Simulation summary

Q: What does PBEsol on HSE06 geometries give for Al-site Y adjacent to O-site C (Y_Al–C_O) in α-aluminum oxide (charge 0, spin 1, about C1 symmetry, nucleus: O with 4 Al at 1.85 to 1.97 Å, 2.65 Å from the atom with the most spin)?
A: The isotropic ¹⁷O hyperfine coupling a is -14.3 MHz, the axial ¹⁷O hyperfine coupling b (A∥ = a + 2b) is -4.11 MHz, the quadrupole coupling eQVzz/h of ¹⁷O is 2.02 MHz and the net spin on the atom (in its Voronoi cell) is 0.053 electrons.

Task: estimate the DD-PBE0 on HSE06 geometries result for Lu on Hf's site next to Sc on Hf's site in monoclinic HfO2 (P21/c) (charge -1, spin 1/2, about C1 symmetry, nucleus: O with 2 Hf at 2.00 to 2.09 Å and 1 Lu at 2.14 Å, 2.88 Å from the atom with the most spin) (remark: this charge is never the stable one).
Answer: isotropic ¹⁷O hyperfine coupling a -4.08 MHz, axial ¹⁷O hyperfine coupling b (A∥ = a + 2b) -3.95 MHz, quadrupole coupling eQVzz/h of ¹⁷O 1.01 MHz and net spin on the atom (in its Voronoi cell) 0.021 electrons